DFT results

According to r²SCAN+rVV10, triclinic Ag2Mo2O7 ((100) plane strained biaxially by -2%) (remark: doubtful) has a directional harmonic mean hole mass ⟨1/mh*⟩⁻¹ of 2.146 m0.
At the revM06 level, C2H6Zn (P2_1/c, no. 14) shows a calculated band-gap energy of 7.0 eV.
At the HSE06+D3(BJ) level, ScInS3 (Cmc2_1, no. 36) shows a calculated band-gap energy of 2.7 eV.
According to r²SCAN+D3(BJ), CSe2 (P4_2/mnm, no. 136) (P = 0.5 GPa) has a G_VRH of 2.90 GPa, a polycrystalline Young's modulus (Hill) of 7.83 GPa, a C11 of 9.44 GPa, a C12 of 7.82 GPa and a C13 of 8.03 GPa.
At the optB88-vdW level, C4H11NO2S (Pmn2_1, no. 31) shows a calculated band-gap energy of 6.4 eV.
According to SOGGA11, ordered Ca3Sn0.5Si0.5O (P4/mmm, no. 123) ((110) plane strained biaxially by -1.2%) has an atomic volume of 23 A^3/atom.
According to PET-OMat-S (machine-learned potential), TiAu5As (P4/mmm, no. 123) has a softest optical mode frequency at q = 0 (negative if unstable) of 46.25 cm-1.
According to DFT-HSE06, PdPt5 (C2/m, no. 12) (P = 7.5 GPa) has a DOS within ~0.2 eV of EF of 1.108 states/eV per atom.
According to DFT-PBEsol, CuZnHgBSe4 (I-4) (+1% uniaxial strain along [100], other dimensions held) (remark: doubtful: the gap is so narrow that the bands may be inverted) has a directional harmonic mean hole mass ⟨1/mh*⟩⁻¹ of 0.181 m0.
At the vdW-DF2 level, BaPb3O4 (Cmmm, no. 65) (remark: doubtful) shows a directional harmonic mean hole mass ⟨1/mh*⟩⁻¹ of 0.240 m0.
At the DFT-PBEsol level, ZrNH (P4/nmm, no. 129) shows a total energy with respect to the F-43m-ordered phase of 175.2 meV per atom.
According to SevenNet-l3i5 (machine-learned potential), Ca2MgAsN (P4/mmm) has a formation energy per atom of -1.0 eV atom⁻¹.
At the DFT-r2SCAN level, Ga4Al2As3Bi3 (P3m1) shows an incompressibility of 54 GPa.
At the DFT-r2SCAN level, HfMo4N4 (I4/m, no. 87) shows a DOS within ~0.2 eV of EF of 0.424 states/eV per atom.
According to DFT-PBEsol, ordered Al1.5Ga0.5Se3 (Cm, no. 8) (biaxially strained by +3% in the (001) plane, cell otherwise fixed) has a directional harmonic mean hole mass ⟨1/mh*⟩⁻¹ of 0.560 m0, an E_strain of 8.598 meV per atom and a direction-averaged in-plane stress σip (positive for tension) of 1.756 GPa.
According to DFT-r2SCAN, a two-dimensional (2D) nanosheet of ordered ReSSe0.5Te0.5 has a mean NN distance of 2.455 Å, a geometric thickness (center to center of the outermost atoms) of 3.330 Å, a lattice parameter a of 3.172 Å, a lattice parameter b of 5.990 Å and a Re-site bond length averaged over the 6 nearest neighbours of 2.519 Å.